DFT results

Q: What does PBE0-D3(BJ)/SMD//B3LYP-D4 with 12 explicit outer waters give for the aqueous equilibrium [Pt(H2O)4]²⁺ + C10H12N2O8⁴⁻ ⇌ [Pt(C10H12N2O8)]²⁻ + 4 H2O (ligand, in any protonation state: ethylenediaminetetraacetate) (remark: the same calculation in ωB97M-V/SMD missed its lab check; the method's mean absolute error on like measurements is 3.3 log units)?
A: The log10 of the binding constant at 25 °C is 37.9.

Task: estimate the PBE0-D3(BJ)/SMD//B3LYP-D4 with no outer waters result for the aqueous equilibrium [Co(NO3)2(H2O)3] + NO3⁻ ⇌ [Co(NO3)3(H2O)3]⁻ (ligand, in any protonation state: nitrate) (remark: the same calculation in ωB97M-V/SMD missed its lab check; the method's mean absolute error on like measurements is 10.0 log units).
Answer: log10 of the binding constant at 25 °C -0.1

Task: estimate the r2SCAN-D4/SMD//B3LYP-D4 with no outer waters result for the displacement of one H₂O from [Cr(C₂H₃O₂)(H₂O)₅]²⁺(aq) by C₂H₃O₂⁻(aq) to form [Cr(C₂H₃O₂)₂(H₂O)₄]⁺(aq) (ligand, in any protonation state: acetate) (remark: the same calculation in ωB97M-V/SMD missed its lab check; the method's mean absolute error on like measurements is 10.1 log units).
Answer: log10 of the binding constant at 25 °C 13.1

Q: What does ωB97M-V/C-PCM//B3LYP-D4 with no outer waters give for CO₃²⁻ binding to [Ce(H₂O)₈]³⁺ in water to give [Ce(CO₃)(H₂O)₇]⁺ with release of H₂O (ligand, in any protonation state: carbonate) (remark: the same calculation in ωB97M-V/SMD missed its lab check)?
A: The log10 of the binding constant at 25 °C is 34.6.